| Compound | Symmetry | Method | Result |
|---|---|---|---|
| Y2HfPt9 | P4/mmm, #123 | DFT (r2SCAN) | absorption of a small sphere in water (400 to 700 nm) 7.3 μm²/μm³; absorption of a small sphere in water (700 to 1350 nm) 3.5 μm²/μm³ |
| K2Mg2(SO4)3 | P213 | DFT (r2SCAN) | mean Bader basin volume (K) 19.8 Å³; mean Bader basin volume (Mg) 4.6 Å³; mean Bader basin volume (S) 3.3 Å³; mean Bader basin volume (O) 15.5 Å³ |
| BaCoRhGe2 | I-4m2, #119 | DFT (r2SCAN) | log moment slope with log volume 20.5; hydrostatic bulk modulus 61.4 GPa |
| Rb2AlHF4 | P4/mmm, #123 | DFT (r2SCAN) | field gradient Vzz (Rb) -4.24 ×10²¹ V/m²; field gradient's asymmetry (Rb) 0.89; quadrupole coupling size (Rb) 13.7 MHz; highest NQR line (Rb) 7.69 MHz; field gradient Vzz (Al) 1.63 ×10²¹ V/m²; field gradient's asymmetry (Al) 0.00 |
| Ta3C2P | P6_3/mmc, #194 | DFT (r2SCAN) | reflectance (450 nm) 58 %; reflectance (550 nm) 66 %; reflectance (633 nm) 68 %; reflectance (650 nm) 68 % |
| Rb2NiMnBr6 | Fm-3m, #225 | r²SCAN+U+rVV10 shifted to the HSE06 gap | refractive index at long wavelengths 1.96; electronic permittivity 3.83; refractive index at 589 nm 2.05; onset of direct absorption at 1 per μm 3.08 eV; calculated onset above band gap 0.50 eV; onset of direct absorption at 10 per μm 3.16 eV |
| Fe13Ni3 | Amm2, #38 | DFT (r2SCAN) | net magnetic moment 2.40 μB/atom |
| KCuVCl6 | C2 | r²SCAN+U+rVV10 | net magnetic moment 0.11 μB/atom |
| Cu5Ga | R32, #155 | DFT (r2SCAN) | electrons per atom (filled shells, Cu 3d) 9.8; band centre from the Fermi level (filled shells, Cu 3d) -3.26 eV; electrons per atom (filled shells, Ga 4s) 1.3; band centre from the Fermi level (filled shells, Ga 4s) -7.43 eV; electrons per atom (filled shells, Ga 4p) 3.0; band centre from the Fermi level (filled shells, Ga 4p) -4.12 eV |
| Mg2SeS | P3m1 | DFT (r2SCAN) | gap slope with pressure 85.0 meV/GPa; calculated gap slope with log volume -4.60 eV; calculated least direct gap slope with log volume -4.60 eV; hydrostatic bulk modulus 54.1 GPa |
| NbPt12Ga3 | P4/mmm, #123 | DFT (r2SCAN) | states at the Fermi level per eV per atom of its element (Nb 4d) 0.18; states at the Fermi level per eV per atom of its element (Pt 5d) 0.58; states at the Fermi level per eV per atom of its element (Ga 4s) 0.036; states at the Fermi level per eV per atom of its element (Ga 4p) 0.083 |
| Au2Zn | Cmcm, #63 | DFT (r2SCAN) | mean Bader charge (Au) -0.33 e; mean Bader charge (Zn) 0.65 e |
| C6H12N2S2 | P21/c | r²SCAN+rVV10 | calculated least direct gap 4.22 eV |
| La4In3 | R-3, #148 | DFT (r2SCAN) | shear modulus 17.6 GPa; Young's modulus 46.2 GPa; Poisson ratio 0.31; density 6.79 g/cm³; hydrostatic bulk modulus 41.5 GPa; universal anisotropy index 1.1 |
| Y5Mg4Ru4 | I4/m, #87 | DFT (r2SCAN) | reflectance (450 nm) 58 %; reflectance (550 nm) 58 %; reflectance (633 nm) 61 %; reflectance (650 nm) 62 % |
| Cs2AgAsI6 | Fm-3m, #225 | r²SCAN+rVV10 | energy above hull 18 meV/atom; cohesive energy 2.53 eV/atom; density 5.10 g/cm³; formation energy with spin-orbit coupling -0.868 eV/atom |
| CaZn2P2 | P-3m1, #164 | DFT (r2SCAN) | electrons per atom (filled shells, Zn 3d) 10; band centre from the valence band top (filled shells, Zn 3d) -7.40 eV; electrons per atom (filled shells, P 3p) 4.8; band centre from the valence band top (filled shells, P 3p) -2.88 eV |
| BiCd2ZrO6 | R3, #146 | DFT (r2SCAN) | net spin moment (with spin-orbit coupling) 0.90 μB per formula unit |
| Mg4Sc3Si8O24 | P2, #3 | DFT (r2SCAN) | formation energy -3.12 eV/atom |
| Ti4Rh3Pt2 | C2/m, #12 | DFT (r2SCAN) | bulk modulus 195 GPa |
| Y4RuZn | C2/c, #15 | DFT (r2SCAN) | states at the Fermi level 0.81 per eV per atom |
| C3H10NO5P | P2_1/c, #14 | r²SCAN+rVV10 shifted to the HSE06 gap | refractive index at long wavelengths 1.55; electronic permittivity 2.39; refractive index at 589 nm 1.56; birefringence at long wavelengths 0.055; birefringence at 589 nm 0.058; Abbe number 67 |
| MnFeIr2 | P4/mmm, #123 | DFT (r2SCAN) | permittivity at 633 nm (ε1) 15; permittivity at 633 nm (ε2) 49 |
| Sr4Sb2O | P2_1/m, #11 | r²SCAN+rVV10 | volume 32.7 Å³/atom |